We ran DFT (r2SCAN) on O on As's site at the Ga core of the 30° Shockley partial in GaAs (space group F-43m) (Burgers vector 1/6⟨112⟩, line along ⟨110⟩, glide plane (111), core structure: glide set, with its core atoms paired along the line, one defect per 16.0 Å of line) (remark: this method missed its lab check in Si; includes the potential of a charged line, which depends on the cell) and found that its defect–dislocation binding energy for q = +1, positive for attraction is 0.95 eV and its defect–dislocation binding energy for q = -1, positive for attraction is 0.82 eV.